Simulation summary

Compound	Symmetry	System	Method	Mean outward shift of the defect site's first shell of neighbours [Å]	Largest shift of a host atom [Å]
Br6 K2 Rb1 Sb1	R3, #146	neutral Sb vacancy, 40-atom cell	DFT-r2SCAN	-0.127	0.711